Computed values

Within optB88-vdW, VNb2TaC4 (R3m) (+0.5% uniaxial strain along [0001]) is found to have a computed energy gap of 0.00 eV.
K2NaAsCl6 (Fm-3m) was studied in GW (G0W0 from PBE), where its computed energy gap equals 4.93 eV.
In the lab, AlN (F-43m) shows a band gap of 5.34 eV (zinc blende, indirect). AlN (F-43m) was studied in HSE06@PBE, where its computed energy gap equals 4.61 eV.
Experiment gives unstrained Ga2Se3 (phase not stated) a band gap of 1.9 eV. Within HSE06@PBE, Ga2Se3 (P6_1) (with the lattice vectors of In2Se3) is found to have a computed energy gap of 1.78 eV.